compound & space group & system & method & remark & result \\
\hline
alpha-quartz silicon(IV) oxide & P3_221, no. 154 & complex of a F interstitial and a Sn dopant on a Si site, most stable configuration of each charge state & DD-r2SCAN & the supercell may bias an open shell's anisotropy; not checked against measurements & slope of the formation energy with tensile biaxial strain in the (001) plane (charge 0) -179 meV/%; slope of the formation energy with tensile strain under uniaxial stress along [100] (charge 0, minimum over orientations) -112 meV/%; slope of the formation energy with tensile strain under uniaxial stress along [100] (charge 0, maximum over orientations) -47 meV/% \\
magnesium monoxide & - & complex of a H interstitial and a Ti dopant on a Mg site, most stable configuration of each charge state & DD-r2SCAN & the supercell may bias an open shell's anisotropy; not checked against measurements & slope of the formation energy with tensile biaxial strain in the (001) plane (charge -1, Fermi level at the valence band top) -206 meV/%; slope of the formation energy with tensile strain under uniaxial stress along [110] (charge -1, Fermi level at the valence band top, minimum over orientations) -101 meV/%; slope of the formation energy with tensile strain under uniaxial stress along [110] (charge -1, Fermi level at the valence band top, maximum over orientations) -92 meV/% \\
hafnon (hafnium(IV) silicate) & - & complex of a Si-on-Hf antisite defect and an Al dopant on a Si site, most stable configuration of each charge state & r²SCAN & the supercell may bias an open shell's anisotropy; not checked against measurements & slope of the formation energy with tensile biaxial strain in the (001) plane (charge -2, Fermi level at the valence band top) -56 meV/%; slope of the formation energy with tensile strain under uniaxial stress along [100] (charge -2, Fermi level at the valence band top, minimum over orientations) -61 meV/%; slope of the formation energy with tensile strain under uniaxial stress along [100] (charge -2, Fermi level at the valence band top, maximum over orientations) 8 meV/% \\
alpha-aluminum(III) oxide & R-3c, no. 167 & complex of a native O interstitial and a La dopant on an Al site, most stable configuration of each charge state & DD-r2SCAN & the supercell may bias an open shell's anisotropy; not checked against measurements & slope of the formation energy with tensile biaxial strain in the (001) plane (charge +1, Fermi level at the valence band top) -814 meV/%; slope of the formation energy with tensile strain under uniaxial stress along [100] (charge +1, Fermi level at the valence band top, minimum over orientations) -329 meV/%; slope of the formation energy with tensile strain under uniaxial stress along [100] (charge +1, Fermi level at the valence band top, maximum over orientations) -229 meV/% \\
monoclinic zirconium(IV) oxide & - & complex of a Sr dopant on a Zr site and a Cl dopant on an O site, most stable configuration of each charge state & HSE06 & the supercell may bias an open shell's anisotropy; unreliable, as a carrier is only weakly bound; not checked against measurements & slope of the formation energy with tensile biaxial strain in the (001) plane (charge -2, Fermi level at the valence band top) -554 meV/%; slope of the formation energy with tensile strain under uniaxial stress along [100] (charge -2, Fermi level at the valence band top) -157 meV/% \\
beta-trisilicon tetranitride & - & complex of a Ti dopant on a Si site and a P dopant on a Si site, most stable configuration of each charge state & r²SCAN & the supercell may bias an open shell's anisotropy; not checked against measurements & slope of the formation energy with tensile biaxial strain in the (001) plane (charge -2, Fermi level at the valence band top) -341 meV/%; slope of the formation energy with tensile strain under uniaxial stress along [100] (charge -2, Fermi level at the valence band top, minimum over orientations) -196 meV/%; slope of the formation energy with tensile strain under uniaxial stress along [100] (charge -2, Fermi level at the valence band top, maximum over orientations) -49 meV/% \\
ordered Hf0.5Zr0.5O2 & Pc, no. 7 & complex of a vacancy on the O sublattice and a W dopant on a Hf site, ordered alloy, lowest-energy configuration for each charge state & HSE06 & not checked against measurements & slope of the formation energy with tensile biaxial strain in the (001) plane (charge +4, Fermi level at the valence band top) -110 meV/%; slope of the formation energy with tensile strain under uniaxial stress along [100] (charge +4, Fermi level at the valence band top) -113 meV/% \\
monoclinic HfO2 & P21/c & Sr on Hf's site next to W on Hf's site, in its lowest form at each charge & HSE06 & the supercell may bias an open shell's anisotropy; not checked against measurements & slope of the formation energy with tensile biaxial strain in the (001) plane (charge -2, Fermi level at the valence band top) -261 meV/%; slope of the formation energy with tensile strain under uniaxial stress along [100] (charge -2, Fermi level at the valence band top) -149 meV/% \\
rutile SnO2 & P42/mnm & Cr on Sn's site, in its lowest form at each charge & r²SCAN & the supercell may bias an open shell's anisotropy; not checked against measurements & slope of the formation energy with tensile biaxial strain in the (001) plane (charge -1, Fermi level at the valence band top) 42 meV/%; slope of the formation energy with tensile strain under uniaxial stress along [100] (charge -1, Fermi level at the valence band top) 8 meV/% \\